Simulation summary

At the MACE-MPA-0 (machine-learned potential) level, MgCdZn2O4 in Pm shows an average volume per atom of 13 Å³ per atom. According to HSE06@PBE, a nanosheet of monoclinic BiSbTe$_3$ in #10 (number of layers: 2) has a calculated electronic band gap of 0.7 eV. At the DFT-PBEsol level, a (10$\bar{1}$0)-oriented hexagonal cesium zirconium bromide CsZrBr$_3$ surface in #194 (6.9 Å thick film) shows an electronic DOS in a window of about ±0.2 eV centered on the Fermi energy of 0.502 states/eV per atom. At the DFT-PBEsol level, a (010)-oriented orthorhombic palladium gold indium antimonide PdAuIn$_4$Sb$_4$ surface in #21 (11.8 Å thick film) (remark: doubtful) shows an electronic DOS in a window of about ±0.2 eV centered on the Fermi energy of 0.440 states/eV per atom.